{"formula": "niobium vanadium oxide Nb3VO10", "sg": "#1", "xc": "r2SCAN meta-GGA", "remark": "doubtful: the cell and its end members may not have kept one structure", "ΔH_mix relative to Nb2O5 (C2/m) and V2O5 (C2/m) [meV per atom]": 18.40}